Simulation summary

formula	space group	case	method	remark	result
NbGa5Se9	#1	short dopant–dopant distance	MACE-MPA-0+D3(BJ) (machine-learned potential)	-	pair interaction energy E_int (negative values indicate attraction) -0.105 eV
MoSeTe	Imm2	S substituting for Se (site 2 of 2), 1 in 8	PET-OMat-S (machine-learned potential)	doubtful: it includes the strain energy of another functional's geometry	ΔE_sub -0.30 eV
Hf6TiC5N2	Cm	neutral C vacancy (site 1 of 5), 42-atom cell	r2SCAN	doubtful: the average over energy may be far from the value at the Fermi level itself, and can even change the other way	density of states within about 0.4 eV of the Fermi energy 0.188 states/eV per atom
Rh3Pt	#139	-	SOGGA	-	density of states within about 0.4 eV of the Fermi energy 1.516 states/eV per atom